formula, space group, system, method, result
Mg14GeTe16, I-42m, -, r2SCAN+rVV10, density 3.91 g/cm³; E_compound − E_competing phases 61 meV/atom; cohesive energy of the solid 3.11 eV atom⁻¹
NaPd5, P6/mmm, -, r2SCAN, density 8.72 g/cm³; E_compound − E_competing phases 111 meV/atom; cohesive energy of the solid 3.57 eV atom⁻¹; total DOS at the Fermi energy 0.78 per eV per atom
LiPt, R-3m, -, r2SCAN, density 12.33 g/cm³; E_compound − E_competing phases -68 meV/atom; cohesive energy of the solid 4.27 eV atom⁻¹; total DOS at the Fermi energy 0.28 per eV per atom
YZrGa4, I-4m2, -, r2SCAN, density 6.63 g/cm³; E_compound − E_competing phases 139 meV/atom; cohesive energy of the solid 4.10 eV atom⁻¹; total DOS at the Fermi energy 0.41 per eV per atom
Li2Sr3GeTe2, P-3m1, -, r2SCAN+rVV10, density 4.26 g/cm³; E_compound − E_competing phases 35 meV/atom; cohesive energy of the solid 3.49 eV atom⁻¹
CoRhGa2, Fm-3m, non-spin-polarized, r2SCAN, density 9.91 g/cm³; cohesive energy of the solid 4.34 eV atom⁻¹; total DOS at the Fermi energy 0.413 per eV per atom
Sr2LaAl3Sn2O12, I41/acd, -, r2SCAN+rVV10, density 5.36 g/cm³; E_compound − E_competing phases 20 meV/atom; cohesive energy of the solid 6.05 eV atom⁻¹
TiV3W6Hg2, P4/nmm, -, r2SCAN, density 14.37 g/cm³; E_compound − E_competing phases 42 meV/atom; cohesive energy of the solid 5.67 eV atom⁻¹; total DOS at the Fermi energy 0.50 per eV per atom